(10-12)-oriented BaZnMo2O8 surface (#164), a half layer of O termination above a half layer of O and MoO2 by r2SCAN meta-GGA -> E_surf 0.36 J/m2